Within r2SCAN, Y5Ir2O12(100) surface in C2/m (outermost layer 2 Y, subsurface 2 O, from the bulk band edges) is found to have a conduction band minimum below the vacuum level of 2.59 eV.
A defect pair of P-site S and P-site O in zinc-blende gallium(III) phosphide in F-43m was studied in HSE06, where its metastable (+2/+1) CTL above the VBM equals 1.10 eV and its metastable (+2/+1) CTL below the CBM equals 1.13 eV.
Se on P's site in fibrous red P in P-1 (site 2i at 0.29 0.37 0.33) was studied in r²SCAN+rVV10 with HSE06 band edges, where its zero-phonon energy for electron capture at a centre of charge +1 equals 1.29 eV, its lattice relaxation energy for electron capture by the +1 charge state equals 0.54 eV, its avg. phonon energy (e⁻ capture at q = +1) equals 22 meV, its lower-bound Huang-Rhys factor for capture of an electron by the defect with charge +1 equals 24.5, its classical barrier for nonradiative electron capture in the +1 charge state equals 0.26 eV and its photoluminescence peak energy for radiative recombination of a conduction-band electron with the defect in charge state +1 equals 0.75 eV.
Within r2SCAN, Sm(SeO3)Cl(001) surface in Pnma (outermost layer OCl, subsurface Se) is found to have a Δz of surface Cl (positive away from the slab center) of 0.30 angstrom and a Δz of surface O (positive away from the slab center) of -0.72 angstrom.